First-principles data

Formula; Method; Remark; Energy penalty for substitutional occupancy by Ta relative to its most stable state there [eV]; Substitutional tantalum–molybdenum vacancy pair energy relative to the most stable tantalum state there [eV]
Ta diffusion along the Σ3 (112)[1-10] symmetric tilt grain boundary in bcc Mo; DFT-r2SCAN; this method missed its lab check; 0.00; 2.68